Ni<sub>4</sub>YLuSi<sub>4</sub> (C2/m, #12), +1.5% biaxial strain in the (001) plane, other dimensions held / PBEsol / mean NN distance: 2.428 Å / shortest Si nearest-neighbour distance: 2.267 Å / longest Si bond length in the first coordination shell: 2.418 Å
BiZn (Pbca, #61), +1.5% biaxial strain in the (001) plane / PBEsol / longest Bi bond length in the first coordination shell: 3.023 Å / strain perpendicular to the (001) plane: -1.395 %
LaO (Fm-3m, #225), on the lattice of CeO / MACE-MPA-0 (machine-learned potential) / Voigt–Reuss–Hill shear modulus: 73.88 GPa / Young's modulus (Voigt–Reuss–Hill average): 201.3 GPa / stiffness matrix element C11: 395.1 GPa / stiffness matrix element C12: 168.2 GPa / stiffness matrix element C44: 55.08 GPa / polycrystalline Poisson's ratio ν (Hill average): 0.362
ordered Ga<sub>0.5</sub>Al<sub>0.5</sub>P (P3m1, #156) / GFN1-xTB (tight binding) (remark: without LO-TO splitting) / ω<sub>max</sub>(Γ): 393 1/cm
GeBiSbTe4, nanosheet, +3% biaxial strain in its plane / PBE (remark: doubtful) / electron affinity (EA): 4.6 eV
Sn6S (P-31c), +1% biaxial strain in the (0001) plane / rev-vdW-DF2 / near-Fermi-level density of states (DOS, window half-width ≈ 0.4 eV): 0.523 states/eV per atom / ⟨σ<sub>∥</sub>⟩ (tension positive): 0.774 GPa
Sn<sub>2</sub>TiS<sub>6</sub>, two-dimensional crystal, +2.25% biaxial strain in its plane / HSE06 / electron affinity (EA): 5.7 eV
HfBaS<sub>3</sub> (P6<sub>3</sub>/mmc, #194) / PET-OMat-S (machine-learned potential) / mean atomic volume: 26 A^3/atom
FeCo<sub>3</sub> (C2/m, #12), +2.4% biaxial strain in the (001) plane / PBEsol / near-Fermi-level density of states (DOS, window half-width ≈ 0.2 eV): 1.003 states/eV per atom / ⟨v<sub>F</sub>⟩: 2.867 10⁵ m/s / electron spin polarization in an energy window around E<sub>F</sub>: -65.13 % / largest on-site spin moment: 2.511 Bohr magnetons / ⟨σ<sub>∥</sub>⟩ (tension positive): 5.820 GPa
zinc-blende CdS, at 2 GPa / PBEsol / Δn (n<sub>e</sub> − n<sub>o</sub>): 0.000 [experiment: CdS (P63mc) at ambient pressure: size of the birefringence = 0.017 (single crystal, at 1400 nm)]
B2 AlCo, on the lattice of CoFe / PBE / near-Fermi-level density of states (DOS, window half-width ≈ 0.2 eV): 0.438 states/eV per atom / ⟨v<sub>F</sub>⟩: 3.117 10⁵ m/s / largest on-site spin moment: 0.000 Bohr magnetons
Ti<sub>2</sub>PbBaO<sub>6</sub> (P4mm, #99) / GW (G0W0 from PBE) / computed VBM–CBM gap: 3.3 eV